Calculated properties

AgCu4Al5 (C2/m), neutral Cu vacancy (11-fold site), 30-atom cell, from the pure elements | GGA-PBEsol (remark: doubtful: it includes the strain energy of another functional's geometry) | E_f 1.07 eV
Mg3Zn2O5 (R-3m), neutral Mg-on-Zn antisite, 40-atom cell, from the pure elements | GGA-PBEsol | E_f -2.93 eV
WMo3S5Se3 (Pm), neutral Mo vacancy (next to 4 S and 2 Se), 24-atom cell, from the pure elements | SevenNet-0 (machine-learned potential) (remark: doubtful: it includes the strain energy of another functional's geometry) | E_f 4.75 eV
VTaNbC3 (P3m1, no. 156), neutral Ta on the Nb site, relative to the pure elements, supercell of 24 atoms | PET-OMAD-S (machine-learned potential) | E_f -0.16 eV
Al4Zr2C5 (R-3m, no. 166), neutral C-site vacancy (next to 3 Al and 3 Zr), relative to the pure elements, supercell of 44 atoms | r²SCAN | E_f 1.23 eV
MgBe2As2 (P-3m1, no. 164), neutral Be on the Mg site, relative to the pure elements, supercell of 45 atoms | r2SCAN+D3(BJ)-ATM | E_f 2.04 eV
Si3GeO8 (C2, no. 5), neutral Ge on the Si site (site 2 of 2), relative to the pure elements, supercell of 24 atoms | LAK (remark: doubtful: it includes the strain energy of another functional's geometry) | E_f 3.71 eV
WSSe (P-6m2, no. 187), neutral S-site vacancy (site 1 of 2), relative to the pure elements, supercell of 48 atoms | PET-OMat-S+D3(BJ) (machine-learned potential) | E_f 3.83 eV
beta-MoSi2, neutral Li interstitial defect, 27-atom simulation cell, Si-rich chemical potentials | GGA-PBE | E_f 4.52 eV
MgSiO3 (C2/m), neutral O vacancy (next to 1 Si), 30-atom cell, from the pure elements | revPBE (remark: doubtful: it includes the strain energy of another functional's geometry) | E_f 5.33 eV
GaVTe4 (P2/m, no. 10), neutral Ga-site vacancy, relative to the pure elements, supercell of 24 atoms | PBE+D3(BJ) | E_f 0.92 eV
B2NAs (P-4m2, no. 115), neutral As on the N site, relative to the pure elements, supercell of 32 atoms | GGA-PBE | E_f 0.22 eV